Simulation summary

According to TASK, V_O with added S near the a-HfO₂/a-In₂O₃ interface (0.0 Å from interface 1 on the amorphous HfO₂ side) (remark: one site in one model; a metastable level in HSE06; the glass itself may hold the carrier; the defect moves or rebonds away from this site; includes a wider rearrangement of the stack; an unsure charge correction; its depth differs with its charge; the same calculation in HSE06 missed its lab check) has a transition level above valence band of amorphous In2O3 (+6/+5) of 1.86 eV.